{"formula": "Cu2ZnSnSe2S2", "sg": "Fmm2", "xc": "r2SCAN+rVV10", "enthalpy of formation [eV per atom]": -0.51}
{"formula": "SrRhSb", "sg": "P21/c", "xc": "r2SCAN+rVV10", "enthalpy of formation [eV per atom]": -0.86}
{"formula": "Ti3Nb2C4", "sg": "C2/m", "xc": "DFT-r2SCAN", "enthalpy of formation [eV per atom]": -0.86}
{"formula": "Mn4Pt10ZnGe", "sg": "P2/m", "xc": "DFT-r2SCAN", "enthalpy of formation [eV per atom]": -0.59}